First-principles data

Calculations on gaseous AlMe2(NC4H8)⁻ (doublet, anion of: dimethyl(pyrrolidino)aluminium) with ωB97X-D3(BJ) (remark: the ion is at best metastable) yield a Hirshfeld charge on the Al atom of 0.09 e, a Hirshfeld charge on each methyl ligand of -0.34 e, a Hirshfeld charge on the pyrrolidino ligand of -0.41 e, a Hirshfeld spin population on the Al atom of 0.72, a Hirshfeld spin population on each methyl ligand of 0.09 and a Hirshfeld spin population on the pyrrolidino ligand of 0.10.